First-principles data

HSE12s run on ZrSrSe3 (Pnma), under uniaxial strain of +0.5% in the [001] direction finished: calculated Eg (direct) = 0.861 eV
PBEsol run on Be7HgS6Se2 (P3m1) finished: median photon energy hν for optical transitions = 6.557 eV
PET-OMat-S (machine-learned potential) run on FeSc4 (I4/m) finished: elastic stiffness c11 = 70.77 GPa, elastic stiffness c12 = 51.34 GPa, elastic stiffness c13 = 38.74 GPa, elastic stiffness c33 = 124.8 GPa, elastic stiffness c44 = 24.02 GPa
PET-OMAD-S (machine-learned potential) run on Al4CuSb4Te (Cm) finished: V/N = 28.2 Å³ per atom